Computed values

When CF2 on the monoclinic HfO2(-111) facet, hydroxylated with 2.3 terminal and 2.3 bridging OH per nm² and carrying 2.3 H2O per nm² (molecularly adsorbed at 0.76 per nm²) is calculated with r2SCAN+rVV10 (remark: at best metastable, as a reacted form is lower in r2SCAN+rVV10; a bond of the surface opens), the shortest interfacial F-Hf bond, adsorbate F to substrate Hf is 2.62 Å, the shortest interfacial C-Hf bond, adsorbate C to substrate Hf is 2.36 Å, the shortest interfacial C-O bond, adsorbate C to substrate O is 1.38 Å and the largest C-F bond length change upon adsorption is 0.225 Å.